Calculated properties

| crystal | system | functional | mean static permittivity (at fixed strain) | lowest principal static permittivity (at fixed strain) | middle principal static permittivity (at fixed strain) | highest principal static permittivity (at fixed strain) |
|---|---|---|---|---|---|---|
| P21/c HfO₂ with 12.5% of the cations replaced by Y and 12.5% by Ta | 0 GPa, Hf₂₄Y₄Ta₄O₆₄ quasirandom supercell, single configuration | LDA | 18.4 | 14.8 | 19.1 | 21.2 |